Simulation summary

Hg3RhK (No. 221)
functional: DFT (r2SCAN)
lowest antisite pair formation energy: 1.81 eV

VLaSr2O6 (No. 36)
functional: DFT (r2SCAN)
lowest antisite pair formation energy: 0.57 eV